| Crystal | System | Theory | Remark | Result |
|---|---|---|---|---|
| atomic Cl adsorbed on bare 4H-SiC(11-20) | coverage of 0.93 × 10¹⁴ cm⁻² | rev-vdW-DF2//r2SCAN+rVV10 | the same calculation in r2SCAN+rVV10 missed its lab check | E_ads (negative for stable adsorption) -3.41 eV; adsorption energy referenced to half a gas-phase Cl2 molecule -1.99 eV |
| gas-phase dissociative ionization e⁻ + MoCl(PMe3) → MoCl⁺ + PMe3 + 2 e⁻ | - | ωB97M-V//ωB97X-D3(BJ) | not checked against measurements | thermochemical threshold E_th(0 K) 9.59 eV |